Computed values

Within GGA-PBEsol, a substitutional gallium impurity at the silicon site (GaSi) in tetragonal Ge2 Si1 Sr5 (I4/mcm) (1 of 4 replaced) (remark: doubtful: it relaxed to a cell whose proportions differ from the given one's by over 8%) is found to have a density of states N(E) averaged over approximately EF ± 0.4 eV of 0.622 states/eV per atom. Within DFT-LDA, a neutral O vacancy (site 3 of 3) in Sc5CO5 (C2/m) (33-atom cell) is found to have a density of states N(E) averaged over approximately EF ± 0.4 eV of 0.213 states/eV per atom. The neutral rhodium vacancy (VRh) in tetragonal Pd6 Pt1 Rh1 (P4/mmm) (32-atom supercell, referenced to the pure elements) was studied in HSE (remark: doubtful: it includes the strain energy of another functional's geometry), where its energy of formation equals 1.1 eV. monoclinic ordered Ga0.8Al0.2As (Cm) was studied in r2SCAN+D3(BJ) (remark: doubtful: it includes the strain energy of another functional's geometry), where its formation energy equals -0.5 eV/atom. tetragonal H5 K3 Zn1 (I4/mcm) was studied in GGA-PBEsol, where its me* equals 0.62 mₑ. rhombohedral As1 Sn2 Te1 (R3m) was studied in PET-MAD-S 1.6 (machine-learned potential), where its wavenumber of the lowest-lying optical phonon at the Brillouin zone centre (negative if imaginary) equals 48.09 1/cm. Within r²SCAN, the neutral gallium vacancy (VGa) in tetragonal Al3 As2 Ga1 Sb2 (P-4m2) (supercell of 32 atoms) is found to have an average outward movement of the atoms coordinating the defect site of -0.304 Å and a displacement d_max of the most displaced host atom of 0.309 Å. triclinic Ag1 As1 Se4 Tl2 (P1) was studied in WC, where its computed width of the largest electronic gap close to EF equals 0.810 eV and its computed energy of the lowest unoccupied state relative to the highest occupied state equals 0.810 eV.